First-principles data

gas-phase abstraction Ir(acac)3 + H → Ir(CH3C(O)CHC(CH2)O)(acac)2 + H2, acac: acetylacetonate
functional: ωB97X-D3(BJ)
distance between the C and H atoms of the reacting bond in the first reactant: 1.10 Å
BO_Mayer(C–H) of the reacting bond in reactant 1: 0.96
Hirshfeld charge q_Ir in reactant 1: 0.36 e
first-reactant Hirshfeld net charge on the reacting C: -0.11 e

transition state of the gas-phase abstraction Ni(tmeda)Cl2 + Cl → Ni(CH3N(CH2)CH2CH2N(CH3)CH3)Cl2 + HCl, doublet path; tmeda: tetramethylethylenediamine
functional: ωB97X-D3(BJ)
remark: spin-contaminated
interatomic distance R(C-H) of the cleaving bond: 1.39 Å
order of the breaking carbon-hydrogen bond from Mayer analysis: 0.42
interatomic distance R(Cl-H) of the incipient bond: 1.46 Å
Mayer's bond order for the nascent chlorine-hydrogen bond: 0.60

the transition state of the gas-phase abstraction Al(CH3CH(CH3)O)(CH3)2 + NH2 → Al(CH3CH(CH2)O)(CH3)2 + NH3, doublet path
functional: ωB97X-D3(BJ)
interatomic distance R(C-H) of the cleaving bond: 1.23 Å
order of the breaking carbon-hydrogen bond from Mayer analysis: 0.66
interatomic distance R(N-H) of the incipient bond: 1.41 Å
Mayer's bond order for the nascent nitrogen-hydrogen bond: 0.38

gas-phase reaction between W(CH₃)₆ and CH₃ yielding W(CH₂)(CH₃)₅ and CH₄ by abstraction
functional: ωB97X-D3(BJ)
distance between the C and H atoms of the reacting bond in the first reactant: 1.10 Å
BO_Mayer(C–H) of the reacting bond in reactant 1: 0.94
Hirshfeld charge q_W in reactant 1: 0.64 e
first-reactant Hirshfeld net charge on the reacting C: -0.24 e

gas-phase abstraction pathway from Nb(CH₃O)₅ + O to Nb(CH₃O)₄(HCHO) + OH
functional: ωB97X-D3(BJ)
distance between the C and H atoms of the reacting bond in the first reactant: 1.10 Å
BO_Mayer(C–H) of the reacting bond in reactant 1: 0.96
Hirshfeld charge q_Nb in reactant 1: 1.00 e
first-reactant Hirshfeld net charge on the reacting C: -0.03 e

the transition state of the gas-phase abstraction Rh(EtCp)(CO)2 + H → Rh(cyclo[C(CHCH3)CHCHCHCH])(CO)2 + H2, doublet path
functional: ωB97X-D3(BJ)
interatomic distance R(C-H) of the cleaving bond: 1.27 Å
order of the breaking carbon-hydrogen bond from Mayer analysis: 0.56
H–H distance of the bond being formed: 1.01 Å
Mayer BO (H-H, forming): 0.42

transition state of the gas-phase oxidative addition Pt(acac)2 + CH4 → PtH(acac)2(CH3), singlet path, step 2 of 2; acac: acetylacetonate
functional: ωB97X-D3(BJ)
d(C–H) for the bond broken by the reaction: 1.40 Å
C-H MBO (bond broken on reaction): 0.44
d(Pt–C) for the bond formed by the reaction: 2.14 Å
MBO(Pt–C) for the bond formed during the reaction: 0.62
d(Pt–H) for the bond formed by the reaction: 1.59 Å
MBO(Pt–H) for the bond formed during the reaction: 0.60

transition state of the gas-phase abstraction Cu(hfac)(vtms) + OH → Cu(Si(CH2)(CH3)2(CHCH2))(hfac) + H2O, doublet path; hfac: hexafluoroacetylacetonate, vtms: vinyltrimethylsilane, SiC5H12
functional: ωB97X-D3(BJ)
interatomic distance R(C-H) of the cleaving bond: 1.38 Å
order of the breaking carbon-hydrogen bond from Mayer analysis: 0.43
interatomic distance R(O-H) of the incipient bond: 1.28 Å
Mayer's bond order for the nascent oxygen-hydrogen bond: 0.39

the gas-phase abstraction Al(N(CH3)2)3 + NH2 → Al(CH3NCH2)(N(CH3)2)2 + NH3
functional: ωB97X-D3(BJ)
distance between the C and H atoms of the reacting bond in the first reactant: 1.11 Å
BO_Mayer(C–H) of the reacting bond in reactant 1: 0.95
Hirshfeld charge q_Al in reactant 1: 0.58 e
first-reactant Hirshfeld net charge on the reacting C: -0.07 e

the transition state of the gas-phase abstraction Si(CH3)4 + CH3 → Si(CH2)(CH3)3 + CH4, doublet path
functional: ωB97X-D3(BJ)
interatomic distance R(C-H) of the cleaving bond: 1.32 Å
order of the breaking carbon-hydrogen bond from Mayer analysis: 0.52
interatomic distance R(C-H) of the incipient bond: 1.38 Å
Mayer's bond order for the nascent carbon-hydrogen bond: 0.51

the gas-phase abstraction Ru(CH2CHCH2)2(cod) + CH3 → Ru(cyclo[CH2CH2CHCHCH2CHCHCH])(CH2CHCH2)2 + CH4, cod: 1,5-cyclooctadiene
functional: ωB97X-D3(BJ)
distance between the C and H atoms of the reacting bond in the first reactant: 1.11 Å
BO_Mayer(C–H) of the reacting bond in reactant 1: 0.94
Hirshfeld charge q_Ru in reactant 1: 0.40 e
first-reactant Hirshfeld net charge on the reacting C: -0.08 e

the transition state of the gas-phase abstraction Nb(CH3O)5 + O → Nb(CH3O)4(HCHO) + OH, triplet path
functional: ωB97X-D3(BJ)
interatomic distance R(C-H) of the cleaving bond: 1.21 Å
order of the breaking carbon-hydrogen bond from Mayer analysis: 0.71
interatomic distance R(O-H) of the incipient bond: 1.47 Å
Mayer's bond order for the nascent oxygen-hydrogen bond: 0.26

gas-phase abstraction Rh(CH3NC(CH3)NCH3)(CO)₂ + Br → Rh(CH₃NC(CH₃)NCH₂)(CO)₂ + HBr, Me-amd: N,N'-dimethylacetamidinate
functional: ωB97X-D3(BJ)
distance between the C and H atoms of the reacting bond in the first reactant: 1.10 Å
BO_Mayer(C–H) of the reacting bond in reactant 1: 0.96
Hirshfeld charge q_Rh in reactant 1: 0.22 e
first-reactant Hirshfeld net charge on the reacting C: -0.07 e

transition state of the gas-phase abstraction Ni(EtCp)2 + F → Ni(cyclo[C(CHCH3)CHCHCHCH])(EtCp) + HF, doublet path
functional: ωB97X-D3(BJ)
interatomic distance R(C-H) of the cleaving bond: 1.22 Å
order of the breaking carbon-hydrogen bond from Mayer analysis: 0.67
interatomic distance R(F-H) of the incipient bond: 1.39 Å
Mayer's bond order for the nascent fluorine-hydrogen bond: 0.28

product complex of the gas-phase abstraction Ir(MeCp)(chd) + O → Ir(cyclo[CH2CHCHCHCHCH])(MeCp) + OH, triplet; chd: 1,3-cyclohexadiene
functional: ωB97X-D3(BJ)
d(C–H) for the bond broken by the reaction: 2.68 Å
C-H MBO (bond broken on reaction): 0.00
d(O–H) for the bond formed by the reaction: 0.97 Å
MBO(O–H) for the bond formed during the reaction: 0.95

gas-phase abstraction Al(CH3CH(CH3)O)(CH3)2 + CF3 → Al(CH3CH(CH3)O)(CH2)(CH3) + CHF3
functional: ωB97X-D3(BJ)
distance between the C and H atoms of the reacting bond in the first reactant: 1.10 Å
BO_Mayer(C–H) of the reacting bond in reactant 1: 0.93
Hirshfeld charge q_Al in reactant 1: 0.61 e
first-reactant Hirshfeld net charge on the reacting C: -0.31 e

the transition state of the gas-phase abstraction Ru(cymene)(chd) + CH3 → Ru(cyclo[C(CH(CH3)2)CHCHC(CH2)CHCH])(chd) + CH4, doublet path; chd: 1,3-cyclohexadiene, cymene: p-cymene
functional: ωB97X-D3(BJ)
interatomic distance R(C-H) of the cleaving bond: 1.30 Å
order of the breaking carbon-hydrogen bond from Mayer analysis: 0.55
interatomic distance R(C-H) of the incipient bond: 1.39 Å
Mayer's bond order for the nascent carbon-hydrogen bond: 0.51